Computed values

Compound  Space group  Case  Theory  Remark  Result
Al2Ti2Ag3Co  C222  -  LDA  -  density of states within about 0.4 eV of the Fermi level 0.673 states/eV per atom
Ni2PtCo3  -  (100) surface slab, about 11 Å thick (on the ordered crystal's own axes), with Cu for the outermost Ni  HISS  doubtful: the cells may be in different spin or electronic states, so their differences needn't come from the stated change  magnetic moment 1.32 μB/atom
ZnHgMg2Se4 (100)  I-42m  14.8 Å film  r2SCAN  -  ionization potential 5.92 eV
Zr3Ba2O8  C2/m  -  r2SCAN+rVV10  -  electron effective mass 1.30 m_e
RuSe2  C2/m  2D form, 1 layer  rev-vdW-DF2  -  electron affinity 4.51 eV
Al6In2P5As3  P3m1  neutral antisite In on the P sublattice (In_P) (site 5 of 5), 48-atom cell  HSE06  doubtful: the moment doesn't fit the electron count, so bands are partly filled on this k-mesh  calculated widest gap near the Fermi level 0.739 eV; calculated gap between filled and empty levels 0.000 eV; net spin moment of the cell 1 μB; largest spin moment on one atom 0.175 μB
Ga4Pd2PtBa  R-3m  neutral antisite Pd on the Ga sublattice (Pd_Ga) (4-fold site), 32-atom cell, from the pure elements  r2SCAN  doubtful  formation energy 0.45 eV
Sr2CoWO6  P21/c  neutral W-on-Co antisite, 40-atom cell  HISS  -  net spin moment of the cell 11 μB; largest spin moment on one atom 2.703 μB
CuRh3Y2  R-3m  Au at the Cu position (Au_Cu), 25% Au  TM  -  density of states within about 0.4 eV of the Fermi level 0.761 states/eV per atom
ordered ZnS0.5Se0.5  P1  neutral antisite Se on the S sublattice (Se_S) (site 2 of 3), 36-atom cell  HSE06  -  calculated widest gap near the Fermi level 2.659 eV; calculated gap between filled and empty levels 2.659 eV
Ni3ZnC  Pm-3m  Ge substituting for C, 1 in 8  r2SCAN+rVV10  -  density of states within about 0.4 eV of the Fermi level 0.483 states/eV per atom
Bi2AsS (11-20)  R-3m  6.0 Å film  r2SCAN+SOC  doubtful: it includes the strain energy of another functional's geometry  surface energy 0.45 J/m2
Ta2WSnS8  P1  Se substituting for S (site 4 of 8), 1 in 16  rVV10  -  substitution energy 0.49 eV
Pt3Al  I4/mcm  -  LDA  -  density of states within about 0.4 eV of the Fermi level 0.508 states/eV per atom
ScV2Ga4  I4/mmm  (101) surface, 12.0 Å film  HLE17  -  work function 5.16 eV
Al4SiN2S  Fmm2  -  PBEsol  -  calculated band gap 0.00 eV